hexagonal GaMo4GeC2 (P-6m2, no. 187) by PET-OMAD-S (machine-learned potential) => bulk modulus 193 GPa
tetragonal Mo8VTiHf2 (P-4m2, no. 115) by PET-OMat-S (machine-learned potential) => elastic Debye temperature 313.4 K
tetragonal Fe8Mn (I4/mmm, no. 139), (110) face, 11.8 Å thick layer by PBEsol+DMFT => largest lasting moment of a d shell in the paramagnet 2.126 μB, largest instantaneous moment of a d shell 2.588 μB
orthorhombic Cu3Co4Ru (Pmmm, no. 47) by SOGGA => magnetic moment 0.96 μB/atom
cubic iridium oxide (IrO2) (Pa-3, no. 205), F replacing O (F_O), substitution level 1/16 by DFT-r2SCAN => lattice constant a 4.897 Å, mean distance from the doped site to its 3 nearest neighbours 2.079 Å, change in volume per atom 1.013 %
Sr2Ni3 (Cmce) by rev-vdW-DF2 (remark: doubtful: it includes the strain energy of another functional's geometry) => formation energy -0.08 eV/atom
BaMnFeAs2 (I-4m2) by HSE03 => density of states within about 0.2 eV of the Fermi level 0.257 states/eV per atom, spin polarisation near the Fermi level 77.25 %, largest spin moment on one atom 4.143 μB
orthorhombic Ga2CoZr (Cmcm, no. 63), (010) face, 9.4 Å thick layer by DFT-r2SCAN => work function 3.61 eV
tetragonal Zn2ScBa (P4/mmm, no. 123), (110) face, 5.0 Å thick layer by optB88-vdW => density of states within about 0.2 eV of the Fermi level 0.965 states/eV per atom
rhombohedral BiInK2Cl6 (R3, no. 146) by DFT-HSE06 => calculated widest gap near the Fermi level 3.085 eV, calculated gap between filled and empty levels 3.085 eV
RuWO5 (Amm2), (110) surface, 5.4 Å film by DFT-r2SCAN => ionization potential 6.62 eV
monoclinic GaPt3Fe (C2/c, no. 15) by SevenNet-0 (machine-learned potential) => lowest optical phonon at the zone centre (negative if imaginary) 29.20 cm⁻¹
orthorhombic cobalt sulfarsenide (CoAsS) (Pmn2_1, no. 31), (010) face, 4.5 Å thick layer by DFT-r2SCAN => surface energy 1.90 J/m2
orthorhombic Ni2Ti4P3 (Amm2, no. 38), Ta replacing Ti (Ta_Ti) (site 1 of 3), substitution level 1/16 by r2SCAN+SOC => density of states within about 0.4 eV of the Fermi level 0.531 states/eV per atom
monoclinic Co6NbTi5 (C2/m, no. 12), Ir replacing Co (Ir_Co) (next to 5 Co, 2 Nb and 6 Ti), substitution level 1/12 by DFT-HSE06 (remark: doubtful: the cell isn't fully relaxed) => substitution energy -1.78 eV
MgInVCl6 (P312), (11-20) surface, 6.3 Å film by DFT-PBEsol (remark: doubtful: the result may have an error that comes from the set-up or the analysis) => largest spin moment on one atom 1.696 μB